At the PBE level, TaNb3O8 [C2/m] (+2% uniaxial strain along [100]) shows a longest distance from O to its first shell of neighbours of 2.091 Å and a mean transverse strain of -0.803 %.

According to PBE, ZnSiO3 [Ibam] has a longest distance from O to its first shell of neighbours of 1.641 Å.

At the r2SCAN level, NaLaZr2O6 [Pmma] (+3.6% biaxial strain in the (010) plane) shows a longest distance from O to its first shell of neighbours of 2.447 Å and a strain normal to the (010) plane of -2.037 %.

According to r2SCAN, HfWTi2O8 [Cmmm] has a longest distance from O to its first shell of neighbours of 2.091 Å.

At the PBEsol level, InScO3 [C2/m] (at 2.5 GPa) shows a longest distance from O to its first shell of neighbours of 2.418 Å and a change in volume of -1.565 %.

According to r2SCAN, La-123 (Ba2LaCu3O7) (at 2.5 GPa) has a longest distance from O to its first shell of neighbours of 1.971 Å and a change in volume of -1.923 %.

According to PBEsol, CdCu3O4 [Pm] (at 10 GPa) has a longest distance from O to its first shell of neighbours of 2.161 Å and a change in volume of -6.945 %.

According to PBE, AlTaO4 [C2/m] (-0.75% biaxial strain in the (001) plane) has a longest distance from O to its first shell of neighbours of 2.172 Å and a strain normal to the (001) plane of 0.459 %.

According to PBE, CuWO4 [P-1] (-1% uniaxial strain along [010]) has a longest distance from O to its first shell of neighbours of 2.043 Å and a mean transverse strain of 0.374 %.

According to PBEsol, SnGeO4 [Cmmm] (-0.5% biaxial strain in the (001) plane) has a longest distance from O to its first shell of neighbours of 2.069 Å and a strain normal to the (001) plane of 0.354 %.

At the r2SCAN level, TiGe3O8 [C2/m] (-1% biaxial strain in the (010) plane) shows a longest distance from O to its first shell of neighbours of 1.952 Å and a strain normal to the (010) plane of 0.673 %.

At the PBEsol level, Hf3N2O3 [Cmcm] shows a longest distance from O to its first shell of neighbours of 2.297 Å.

According to PBEsol, B-Nb2O5 (-0.8% uniaxial strain along [010]) has a longest distance from O to its first shell of neighbours of 2.198 Å and a mean transverse strain of 0.222 %.

At the r2SCAN level, SnGe2SiO8 [C2/m] (+1% biaxial strain in the (001) plane) shows a longest distance from O to its first shell of neighbours of 2.042 Å and a strain normal to the (001) plane of -1.009 %.

According to PBE, R-MnO2 (-3% biaxial strain in the (001) plane) has a longest distance from O to its first shell of neighbours of 1.924 Å and a strain normal to the (001) plane of 4.066 %.

According to PBE, Rh2O3(III)-type In2O3 has a longest distance from O to its first shell of neighbours of 2.307 Å.